Computed values

[rev-vdW-DF2] Al(acac) adsorbed on Al-terminated NiAl(100), acac: acetylacetonate: shortest aluminum-aluminum bond from adsorbate to surface = 2.75 Å, shortest adsorbate-to-substrate C–Al bond distance = 2.17 Å, shortest adsorbate-to-substrate O–Al bond distance = 1.85 Å, longest C-C bond length in the adsorbate = 1.52 Å, maximum Al–O bond distance in the adsorbate = 1.94 Å, maximum C–O bond distance in the adsorbate = 1.50 Å